DFT results

crystal & symmetry & system & method & remark & result \\
\hline
Nb12AlSi5C6 & P-62m & - & PET-OMAD-S (machine-learned potential) & - & V/N 14 Å^3/atom \\
Mg3HgS3Se & Amm2 & - & PBEsol+U & - & directional harmonic mean hole mass ⟨1/mh*⟩⁻¹ 0.449 m_e \\
Ca4Hf3TiO11 & Pm & same cell size and shape as Sr4Hf3TiO11 & HSE06 & - & calculated band-gap energy 1.0 eV \\
Ba4PI5 & Immm & - & PET-OMAD-S (machine-learned potential) & - & formation enthalpy -1.7 eV/atom \\
MgZn5Se2Te4 & P3m1 & - & DD-RSH-CAM & - & calculated band-gap energy 1.9 eV \\
RbNiO6I & P312 & at a pressure of 1.5 GPa & HSE06+BSE & - & median ħω of optical transitions 5.096 eV \\
Y3Co3Sn & Cmcm & - & PBEsol & doubtful: two programs disagree under PBEsol & magnetic moment 0.2 μB per atom \\
AgMnInTe3 & Cm & ferromagnetic alignment & PBEsol+U & - & V/N 33 Å^3/atom \\